SiF₂CH₃* → CH₃* + SiF₂* on the Si-terminated ZrSi₂(021) surface (c < a < b) by RPBE//rev-vdW-DF2 (remark: not checked against measurements) -> reaction energy with each species adsorbed separately -0.16 eV
monoclinic zirconium dioxide, C-on-O substitution next to a Ga-on-Zr substitution (C_O–Ga_Zr), charge 0, spin 1/2, on the O site with 3 Zr at a mean 2.09 Å, about C1 symmetry, nucleus: Zr with 7 O at 2.04 to 2.35 Å, 3.32 Å from the atom with the most spin by DFT-HSE06 (remark: this charge is never the stable one; the isotropic part lacks core polarization) -> ⁹¹Zr anisotropic hyperfine coupling constant b (A∥ = a + 2b) -1.58 MHz
(100) surface of δ-ZnCl₂, reaction Zn(tfac)* + Cl* → Zn vacancy + ZnCl(tfac)(g) (tfac = trifluoroacetylacetonate) at a top Zn atom (originally bonded to 4 Cl), 1.82 nm² cell by ωB97M-V//r²SCAN+rVV10 (remark: not checked against measurements) -> etch product desorption energy 2.28 eV
clean NiSi(010) (Pnma setting, b the shortest axis), surface Ni atom (bonded to 4 Si, and to S of the adsorbate; 0.3 Å above the adsorbate-free surface's top heavy atom) beside intact adsorbed BuSH, coverage 0.89 per nm² by PBEsol ΔSCF on r²SCAN+rVV10 geometries (remark: its lab check passed, but had no case like this; the thin slab distorts; the surface is metastable, as it has a lower form; its calibration, in a metal, may not carry over; at best metastable, as a reacted form is lower) -> Ni 2p3/2 binding energy (referenced to the Fermi level, calibrated to one measured line) 853.05 eV
2H-MoTe₂:I (P63/mmc, [I] = 2.6×10²⁰ cm⁻³, 1% of Te sites), bulk layered crystal, periodic array of neutral dopants, at the undoped r2SCAN+rVV10 lattice, no spin-orbit coupling by LAK on r²SCAN+rVV10 geometries (remark: not checked against measurements; the sampled k-points may miss some valleys) -> ε_F − ε_c for the undoped host with a jellium background at matched electron concentration 0.078 eV
Si-rich a-SiN:H with 13 at.% H (Si₅₂N₅₆H₁₆ model), one NH3 molecule, at one cell's bottleneck, in a ring of 8 Si and 7 N atoms, centred 1.47 Å from the nearest atom of the undisturbed glass, closest contact H to H 1.57 Å, at the transition state by r²SCAN+rVV10 (remark: the glass is a bond-switching model; for the intact gas, which may also react with the glass; one of the path's saddles is unconfirmed, so the barrier may be too low; a lower path may be missing) -> 7th highest harmonic vibrational wavenumber of the guest in the rigid glass 650 1/cm, 8th highest harmonic vibrational wavenumber of the guest in the rigid glass 540 1/cm, 9th highest harmonic vibrational wavenumber of the guest in the rigid glass 470 1/cm, 10th highest harmonic vibrational wavenumber of the guest in the rigid glass 370 1/cm, 11th highest harmonic vibrational wavenumber of the guest in the rigid glass 350 1/cm
Re_5/GaN(101̄0) (clean surface), lowest form found, unreacted with the surface by r²SCAN+rVV10 (remark: this method missed its lab check; a larger cell may hold a lower, longer shape) -> E_f/atom, referenced to the bulk metal 2.69 eV, energy released per atom on forming the adsorbed cluster from free gas-phase atoms (positive if exothermic) 5.27 eV
a shorted capacitor of wurtzite Al0.67Sc0.33N (0001) between Mo(110) electrodes, 8 cation planes thick, ordered alloy with zigzag chains of the rarer cation, bcc Mo strained to fit the film, abrupt single-domain model, with W in place of the metal of the electrode's first plane at its top interface, polarized away from the top interface, planes counted from the interface that the polarization points away from by r²SCAN+rVV10 (remark: not checked against measurements) -> out-of-plane polar cation–anion displacement δ_z in cation plane 1 0.54 Å, out-of-plane polar cation–anion displacement δ_z in cation plane 2 0.52 Å, out-of-plane polar cation–anion displacement δ_z in cation plane 3 0.52 Å, out-of-plane polar cation–anion displacement δ_z in cation plane 4 0.52 Å, out-of-plane polar cation–anion displacement δ_z in cation plane 5 0.52 Å, out-of-plane polar cation–anion displacement δ_z in cation plane 6 0.52 Å
thermal ALD of CoSi2 on Co/Si-terminated CoSi2(110) from Co(iPr-amd)2, then SiHCl3, then H2, doses: 10 Pa for 2 s then 100 Pa for 10 s then 100 Pa for 10 s, with 5 s purges, iPr-amd: N,N'-diisopropylacetamidinate by a mean-field microkinetic model on RPBE//rev-vdW-DF2 (worse than guessing on published processes) (remark: this model missed its lab check; the precursor already loosens a ligand as it lands; the model has no sink for the precursor's carbon, so any that stays limits growth; some by-products' volatility is assumed; the precursor may be bound too weakly, as this method favours another spin; no growth of CoSi2; that may be false, as this functional puts deposition too far uphill) -> net Co loading per cycle at T = 100 °C 0.00 atoms/nm², net Si loading per cycle at T = 100 °C 0.00 atoms/nm², net Co loading per cycle at T = 300 °C -0.0068 atoms/nm², net Si loading per cycle at T = 300 °C -0.014 atoms/nm²
polar orthorhombic (Pca21) ZrO2 with Y on 6.25% of the cation sites and Cl on 3.12% of the anion sites, stress-free, one quasi-random Zr30Y2O62Cl2 cell, uniform polarization reversal with the polar and spacer layers swapping roles by r²SCAN+rVV10 (remark: not checked against measurements; the band's highest image may be no saddle; another path to the same state is lower) -> ferroelectric switching barrier 90.5 meV per formula unit
baddeleyite-type hafnia, Ti-on-Hf substitution next to a N interstitial defect (Ti_Hf–Nᵢ), charge 0, spin 1/2, about C1 symmetry, nucleus: Hf with 7 O at 2.05 to 2.54 Å and 1 N at 2.45 Å, 2.45 Å from the atom with the most spin by r²SCAN on HSE06 geometries (remark: hardly checked against measurements for such a metal; this charge is never the stable one; the isotropic part lacks core polarization) -> isotropic hyperfine coupling constant of ¹⁷⁷Hf 4.56 MHz, ¹⁷⁷Hf anisotropic hyperfine parameter b (A∥ = a + 2b) 2.23 MHz
hexagonal niobium disilicide (NbSi₂) (space group P6₂22), Zn-on-Nb substitution (Zn_Nb) by DFT-r2SCAN -> net Bader charge of zinc 0.41 e, atomic magnetic moment of zinc 0 μ_B, relaxation volume ΔV_rel 0.2 Å^3, shortest zinc-silicon distance 2.61 Å, shortest zinc-niobium distance 3.22 Å